{"compound": "the first transition state in the aqueous cleavage of the Ge-N bond of GeF3-NHGe(OH)3 (a cluster model of the oxidised surface of a nitride of Ge) by F⁻", "system": "3 further explicit waters, etchant at 1 mol/L, associative path; at this point: Ge-F forms", "method": "B3LYP-D4/C-PCM", "Ge–N_LG distance (LG: leaving group) [Å]": 1.771, "abs(ν_imag) [cm-1]": 58, "internuclear distance of the nascent Ge–F bond [Å]": 3.316, "angle between the incoming and leaving groups at the reaction center [deg]": 79}